Calculations on orthorhombic MgZn3O4 (magnesium zinc oxide) (Pmn21) with r2SCAN meta-GGA yield a band gap's slope at 300 K of -0.45 meV/K, a band gap's zero point shift of -304 meV, a band gap's shift at 300 K of -375 meV, a band gap's change from 0 to 300 K of -71 meV and a mean electronic permittivity of 3.80. With r2SCAN meta-GGA, we obtain for InAlO3 (P63/mmc) a band gap's slope at 300 K (by thermal expansion) of -0.13 meV/K, a band gap's zero point shift (by thermal expansion) of -60 meV and a band gap's shift at 300 K (by thermal expansion) of -77 meV. Calculations on orthorhombic LiGe2N3 (Cmc21) with r2SCAN meta-GGA yield a band gap's slope at 300 K of -0.76 meV/K, a band gap's zero point shift of -410 meV, a band gap's shift at 300 K of -524 meV, a band gap's change from 0 to 300 K of -114 meV and a mean electronic permittivity of 4.80. With r2SCAN meta-GGA, we obtain for β-gallium(III) selenide a band gap's slope at 300 K (by vibrations at a fixed lattice) of -0.61 meV/K, a band gap's zero point shift (by vibrations at a fixed lattice) of -87 meV and a band gap's shift at 300 K (by vibrations at a fixed lattice) of -225 meV. With r2SCAN meta-GGA, we obtain for cubic double perovskite barium zinc tungstate a band gap's slope at 300 K (by thermal expansion) of 0.04 meV/K, a band gap's zero point shift (by thermal expansion) of 10 meV and a band gap's shift at 300 K (by thermal expansion) of 20 meV. Calculations on zinc-blende GeSi with r2SCAN meta-GGA yield a band gap's slope at 300 K of -0.25 meV/K, a band gap's zero point shift of -48 meV, a band gap's shift at 300 K of -96 meV, a band gap's change from 0 to 300 K of -48 meV and a mean electronic permittivity of 13.00. With r2SCAN meta-GGA, we obtain for Ag3P11 (Cm) a band gap's slope at 300 K of -0.22 meV/K, a band gap's zero point shift of -53 meV, a band gap's shift at 300 K of -92 meV, a band gap's change from 0 to 300 K of -39 meV and a mean electronic permittivity of 10.50. With r2SCAN meta-GGA, we obtain for tetragonal Zn2GeSiP4 (I-4) a band gap's slope at 300 K (by vibrations at a fixed lattice) of -0.27 meV/K, a band gap's zero point shift (by vibrations at a fixed lattice) of -70 meV and a band gap's shift at 300 K (by vibrations at a fixed lattice) of -120 meV. With r2SCAN meta-GGA, we obtain for orthorhombic Cd4TeSe3 (Pmm2) a band gap's slope at 300 K (by vibrations at a fixed lattice) of -0.35 meV/K, a band gap's zero point shift (by vibrations at a fixed lattice) of -49 meV and a band gap's shift at 300 K (by vibrations at a fixed lattice) of -136 meV. With r2SCAN meta-GGA, we obtain for monoclinic Al7BN8 (Cm) a band gap's slope at 300 K (by vibrations at a fixed lattice) of -0.41 meV/K, a band gap's zero point shift (by vibrations at a fixed lattice) of -431 meV and a band gap's shift at 300 K (by vibrations at a fixed lattice) of -483 meV. Calculations on triclinic Ag2CdZn3Ga2S8 (P1) with r2SCAN meta-GGA yield a band gap's slope at 300 K (by vibrations at a fixed lattice) of -0.35 meV/K, a band gap's zero point shift (by vibrations at a fixed lattice) of -98 meV and a band gap's shift at 300 K (by vibrations at a fixed lattice) of -163 meV. With r2SCAN meta-GGA, we obtain for monoclinic Si2SeS3 (Cm) a band gap's slope at 300 K (by vibrations at a fixed lattice) of -0.48 meV/K, a band gap's zero point shift (by vibrations at a fixed lattice) of -160 meV and a band gap's shift at 300 K (by vibrations at a fixed lattice) of -251 meV. With r2SCAN meta-GGA, we obtain for tetragonal Hg3BeS4 (mercury beryllium sulfide) (I-42m) a band gap's slope at 300 K (by vibrations at a fixed lattice) of 0.15 meV/K, a band gap's zero point shift (by vibrations at a fixed lattice) of -66 meV and a band gap's shift at 300 K (by vibrations at a fixed lattice) of -3 meV. Calculations on ilmenite-type zinc metatitanate (R-3) with r2SCAN meta-GGA yield a band gap's slope at 300 K of -0.61 meV/K, a band gap's zero point shift of -588 meV, a band gap's shift at 300 K of -674 meV, a band gap's change from 0 to 300 K of -86 meV and a mean electronic permittivity of 5.30. With r2SCAN meta-GGA, we obtain for wurtzite GaAs (P63mc) a band gap's slope at 300 K (by thermal expansion) of -0.11 meV/K, a band gap's zero point shift (by thermal expansion) of -29 meV and a band gap's shift at 300 K (by thermal expansion) of -43 meV. Calculations on trigonal Mg3Nb6O11 (magnesium niobium oxide) (P-3m1) with r2SCAN meta-GGA (remark: By 300 K the gap moves by over half of itself, which is too much for a theory of second order) yield a band gap's slope at 300 K (by vibrations at a fixed lattice) of -0.24 meV/K, a band gap's zero point shift (by vibrations at a fixed lattice) of -220 meV and a band gap's shift at 300 K (by vibrations at a fixed lattice) of -252 meV. With r2SCAN meta-GGA, we obtain for alpha-zinc diphosphide (P43212) a band gap's slope at 300 K (by thermal expansion) of 0.03 meV/K, a band gap's zero point shift (by thermal expansion) of 8 meV and a band gap's shift at 300 K (by thermal expansion) of 13 meV. With r2SCAN meta-GGA, we obtain for tetragonal Ag2AlBS4 (I-4) a band gap's slope at 300 K of -0.36 meV/K, a band gap's zero point shift of -135 meV, a band gap's shift at 300 K of -191 meV, a band gap's change from 0 to 300 K of -56 meV and a mean electronic permittivity of 6.10. With r2SCAN meta-GGA, we obtain for tetragonal Cs2PdI2Cl4 (I4/mmm) a band gap's slope at 300 K of -0.31 meV/K, a band gap's zero point shift of -78 meV, a band gap's shift at 300 K of -139 meV, a band gap's change from 0 to 300 K of -61 meV and a mean electronic permittivity of 7.60. With r2SCAN meta-GGA, we obtain for α-quartz SiO2 (P3221) a band gap's slope at 300 K (by thermal expansion) of -0.04 meV/K, a band gap's zero point shift (by thermal expansion) of -30 meV and a band gap's shift at 300 K (by thermal expansion) of -34 meV. Calculations on herzenbergite (tin monosulfide) with r2SCAN meta-GGA yield a band gap's slope at 300 K (by vibrations at a fixed lattice) of -0.34 meV/K, a band gap's zero point shift (by vibrations at a fixed lattice) of -64 meV and a band gap's shift at 300 K (by vibrations at a fixed lattice) of -138 meV. Calculations on rhombohedral Sc6WO12 (scandium tungsten oxide) (R-3) with r2SCAN meta-GGA yield a band gap's slope at 300 K (by vibrations at a fixed lattice) of -0.71 meV/K, a band gap's zero point shift (by vibrations at a fixed lattice) of -773 meV and a band gap's shift at 300 K (by vibrations at a fixed lattice) of -885 meV. Calculations on tetragonal Cu2AlBSe4 (I-4) with r2SCAN meta-GGA yield a band gap's slope at 300 K (by thermal expansion) of -0.19 meV/K, a band gap's zero point shift (by thermal expansion) of -41 meV and a band gap's shift at 300 K (by thermal expansion) of -74 meV. Calculations on monoclinic SbB3O6 (C2) with r2SCAN meta-GGA yield a band gap's slope at 300 K (by vibrations at a fixed lattice) of -1.20 meV/K, a band gap's zero point shift (by vibrations at a fixed lattice) of -600 meV and a band gap's shift at 300 K (by vibrations at a fixed lattice) of -844 meV. Calculations on CuBe2GaTe4 (I-42m) with r2SCAN meta-GGA yield a band gap's slope at 300 K of -0.22 meV/K, a band gap's zero point shift of -39 meV, a band gap's shift at 300 K of -85 meV, a band gap's change from 0 to 300 K of -46 meV and a mean electronic permittivity of 8.70. Calculations on monoclinic AuGeAs (C2) with r2SCAN meta-GGA yield a band gap's slope at 300 K of -0.32 meV/K, a band gap's zero point shift of -39 meV, a band gap's shift at 300 K of -109 meV, a band gap's change from 0 to 300 K of -70 meV and a mean electronic permittivity of 24.50. With r2SCAN meta-GGA, we obtain for monoclinic In2Se5 (indium selenide) (Cc) a band gap's slope at 300 K (by vibrations at a fixed lattice) of -0.64 meV/K, a band gap's zero point shift (by vibrations at a fixed lattice) of -79 meV and a band gap's shift at 300 K (by vibrations at a fixed lattice) of -231 meV. Calculations on tetragonal Pt4SeS3 (P-4m2) with r2SCAN meta-GGA yield a band gap's slope at 300 K (by vibrations at a fixed lattice) of -0.19 meV/K, a band gap's zero point shift (by vibrations at a fixed lattice) of -25 meV and a band gap's shift at 300 K (by vibrations at a fixed lattice) of -68 meV. Calculations on orthorhombic indium monosulfide (Pnnm) with r2SCAN meta-GGA yield a band gap's slope at 300 K (by vibrations at a fixed lattice) of -0.59 meV/K, a band gap's zero point shift (by vibrations at a fixed lattice) of -95 meV and a band gap's shift at 300 K (by vibrations at a fixed lattice) of -224 meV. With r2SCAN meta-GGA, we obtain for tetragonal BaSi2As2 (P42mc) a band gap's slope at 300 K (by thermal expansion) of 0.04 meV/K, a band gap's zero point shift (by thermal expansion) of 8 meV and a band gap's shift at 300 K (by thermal expansion) of 18 meV. Calculations on quicklime with r2SCAN meta-GGA yield a band gap's slope at 300 K (by vibrations at a fixed lattice) of -0.27 meV/K, a band gap's zero point shift (by vibrations at a fixed lattice) of -375 meV and a band gap's shift at 300 K (by vibrations at a fixed lattice) of -401 meV. With r2SCAN meta-GGA, we obtain for CaSnO3 (Pnma) a band gap's slope at 300 K (by vibrations at a fixed lattice) of -0.73 meV/K, a band gap's zero point shift (by vibrations at a fixed lattice) of -472 meV and a band gap's shift at 300 K (by vibrations at a fixed lattice) of -590 meV.